Simulation summary

Within r²SCAN+U, VTcCl6 (R-3) is found to have a calculated minimum direct band gap of 0.75 eV.
stannite Cu2ZnGeS4 (I-42m) was studied in DFT-HSE06, where its calculated minimum direct band gap equals 1.71 eV, its calculated density equals 4.32 g/cm³ and its energy relative to the most stable decomposition products equals -13 meV per atom. Measurements on it find a band gap of 2.25 eV (stannite, 300 K, direct) and a density of 4.354 g/cm³ (stannite, 300 K, X-ray).